normal spinel MgAl2O4, Mg-site Mo (MoMg) / HSE06 (remark: less sure for a partly filled d or f shell; a charge may not be stable; the host's gap may be too narrow) / double acceptor level (1-/2-) above E_v: 7.00 eV / double acceptor level (1-/2-) below E_c: 0.18 eV
B-Ta2O5, Ta-site Ti (TiTa) / r2SCAN with HSE06 band edges (remark: less sure for a partly filled d or f shell; the host's gap is unsure; this method missed its lab check) / double acceptor level (1-/2-) above E_v: 4.38 eV / double acceptor level (1-/2-) below E_c: 0.36 eV
o-HfO2 (Pca21), Si-O pair (Si_Hf–O_i), lowest-energy configuration for each charge state / r2SCAN (remark: not checked against measurements) / donor level (1+/0) above E_v: 0.53 eV / pressure coefficient of ε(+1/0) − E_V: -1 meV/GPa / pressure coefficient of the (+1/0) transition level relative to the conduction band, as depth below the CBM: 12 meV/GPa
GaAl7N8 (Cm), As on N's site, an ordered alloy, on the 2a site with 3 Al + 1 Ga neighbours at a mean 1.91 Å / r2SCAN with HSE06 band edges (remark: a charge may not be stable; an unsure finite-size correction; may be too deep; the host's gap may be too narrow) / transition level (6+/2+) above E_v: 0.16 eV / transition level (6+/2+) below E_c: 5.07 eV
bixbyite Y2O3, Y-site Ti (TiY), at the 8a Wyckoff position with 6 O nearest neighbours, average distance 2.28 Å / r2SCAN with HSE06 band edges (remark: less sure for a partly filled d or f shell; the carriers may be the host's own; a charge may not be stable; the host's gap may be too narrow; this method missed its lab check) / acceptor level (0/1-) above E_v: 5.26 eV / acceptor level (0/1-) below E_c: 0.39 eV
B4 ZnO, O-site Br (BrO) / HSE06 + a hydrogenic model with r2SCAN's band mass (remark: the host's gap may be too narrow; this method missed its lab check) / donor level (1+/0) above E_v: 2.51 eV / donor level (1+/0) below E_c: 0.03 eV
wurtzite GaN (P63mc), As-vacancy pair (AsN–VGa), net magnetization 0 μB (q = -1), 1 μB (q = -2) / DD-r2SCAN (remark: the same atoms are lower as another defect; one charge is never the lowest (negative U)) / double acceptor level (1-/2-) above E_v: 2.55 eV / double acceptor level (1-/2-) below E_c: 1.14 eV
tetragonal perovskite BaTiO3, Cr in an interstitial position (Cr_i) / DD-RSH-CAM (remark: the perfect host is probably unstable at 0 K; a lower state may be missing; less sure for a partly filled d or f shell; this method missed its lab check) / triple donor level (3+/2+) above E_v: 1.73 eV / triple donor level (3+/2+) below E_c: 2.62 eV
rhombohedral perovskite LaAlO3, Al-site Cu (CuAl), lowest-energy configuration for each charge state / HSE06 (remark: not checked against measurements) / acceptor level (0/1-) above E_v: 1.96 eV
triclinic ordered Hf0.5Zr0.5O2 (P-1), Zr-site Ti (TiZr), ordered phase of the alloy / DD-RSH-CAM (remark: less sure for a partly filled d or f shell; this method missed its lab check) / acceptor level (0/1-) above E_v: 4.14 eV / acceptor level (0/1-) below E_c: 2.38 eV / double acceptor level (1-/2-) above E_v: 5.94 eV / double acceptor level (1-/2-) below E_c: 0.57 eV
sinoite (Si2N2O), Si-site Al (AlSi), net magnetization 1 μB (q = 0), 0 μB (q = -1) / HSE06 / acceptor level (0/1-) above E_v: 0.76 eV / acceptor level (0/1-) below E_c: 5.83 eV
zinc-blende ZnTe, Zn-site Hf (HfZn) / HSE06 (remark: spin-orbit coupling matters here, and is left out; less sure for a partly filled d or f shell) / double donor level (2+/1+) above E_v: 0.95 eV / double donor level (2+/1+) below E_c: 1.37 eV / donor level (1+/0) above E_v: 1.67 eV / donor level (1+/0) below E_c: 0.65 eV / acceptor level (0/1-) above E_v: 2.15 eV / acceptor level (0/1-) below E_c: 0.17 eV
4H-SiC (P63mc), C-site Nb (NbC), at the 2a Wyckoff position with 4 Si nearest neighbours, average distance 1.89 Å / G₀W₀@r2SCAN + r2SCAN relaxation energies (remark: less sure for a partly filled d or f shell; the host's gap may be too narrow; not converged with the cell's size; not checked against measurements) / double donor level (2+/1+) above E_v: 1.44 eV
substitutional N on the Te sublattice next to an adjacent V_Te in the same Te sublayer of unsupported monolayer 2H-MoTe2 / dielectric-dependent range-separated hybrid r2SCAN (remark: the defect holds the carrier little better than the perfect sheet does; such values missed their lab check) / double acceptor level (1-/2-) above E_v: 1.98 eV / double acceptor level (1-/2-) below E_c: -0.07 eV / defect level ε(-1/-2) with respect to the vacuum level: -3.42 eV
alpha-GeTe, Te-site O (OTe) / r2SCAN+rVV10 with HSE06 band edges (remark: spin-orbit coupling matters here, and is left out; a lower state may be missing; this method missed its lab check) / transition level (0/2-) above E_v: 0.41 eV / transition level (0/2-) below E_c: 0.30 eV
monoclinic InGaZnO4 (P2/m), Al-N pair (AlGa–NO), cations ordered, energetically most favourable configuration at each charge / DD-r2SCAN (remark: the pair may not be bound; its two charges lie on unlike sites or axes; not checked against measurements) / transition level (2+/0) above E_v: 1.48 eV / pressure coefficient of ε(+2/0) − E_V: -32 meV/GPa / pressure coefficient of the (+2/0) transition level relative to the conduction band, as depth below the CBM: 55 meV/GPa
Ir on W's site in free-standing monolayer 2H-WS2 / dielectric-dependent range-separated hybrid r2SCAN (remark: such values missed their lab check) / donor level (1+/0) above E_v: 1.02 eV / donor level (1+/0) below E_c: 1.90 eV / defect level ε(+1/0) with respect to the vacuum level: -5.41 eV / acceptor level (0/1-) above E_v: 1.93 eV / acceptor level (0/1-) below E_c: 1.00 eV / defect level ε(0/-1) with respect to the vacuum level: -4.50 eV
beta-Si3N4, Si-site Sb (SbSi), spin-polarized, total moment 1 μB at charge state 0 and 0 μB at charge state -1, not the lowest-energy structure but a metastable one at charge state -1 / r2SCAN (remark: one charge is never the lowest (negative U); this method missed its lab check) / acceptor level (0/1-) above E_v: 2.99 eV / acceptor level (0/1-) below E_c: 2.00 eV
wurtzite BeO (P63mc), Co in an interstitial position (Co_i) / DD-RSH-CAM (remark: a lower state may be missing; the guest may have taken a host atom's site; less sure for a partly filled d or f shell; the host's gap may be too wide; this method missed its lab check) / triple donor level (3+/2+) above E_v: 1.75 eV / triple donor level (3+/2+) below E_c: 9.92 eV / double donor level (2+/1+) above E_v: 5.88 eV / double donor level (2+/1+) below E_c: 5.80 eV
wurtzite AlN, Al-site Nb (NbAl) / r2SCAN with HSE06 band edges (remark: less sure for a partly filled d or f shell; the host's gap may be too narrow) / double donor level (2+/1+) above E_v: 2.91 eV / double donor level (2+/1+) below E_c: 2.69 eV / donor level (1+/0) above E_v: 3.65 eV / donor level (1+/0) below E_c: 1.95 eV / acceptor level (0/1-) above E_v: 5.20 eV / acceptor level (0/1-) below E_c: 0.40 eV
orthorhombic Ta3N5 (Cmcm), N-site P (PN), Wyckoff position 8f, coordinated by 4 Ta at 2.12 Å on average / HSE06 (remark: an unsure finite-size correction) / transition level (6+/4+) above E_v: 1.37 eV / transition level (6+/4+) below E_c: 0.90 eV
an extra Zn atom in porous organosilicate glass (SiCOH) with two methyl groups to three Si, mean over cells' lowest sites / HSE06 on r2SCAN geometries (remark: not checked against measurements; the glass is a bond-switching model) / transition level (2+/0) above E_v: 2.59 eV
alpha-Al2O3, Mo in an interstitial position (Mo_i) / DD-RSH-CAM (remark: a lower state may be missing; less sure for a partly filled d or f shell; the host's gap may be too wide; this method missed its lab check) / transition level (2-/4-) above E_v: 9.33 eV / transition level (2-/4-) below E_c: 0.65 eV
In on Mo's site in free-standing monolayer 2H-MoS2 / r2SCAN+rVV10+SOC (remark: its spin or shape changed in this method; such values missed their lab check) / acceptor level (0/1-) above E_v: 1.08 eV / acceptor level (0/1-) below E_c: 0.65 eV / defect level ε(0/-1) with respect to the vacuum level: -5.05 eV / double acceptor level (1-/2-) above E_v: 2.02 eV / double acceptor level (1-/2-) below E_c: -0.29 eV / defect level ε(-1/-2) with respect to the vacuum level: -4.11 eV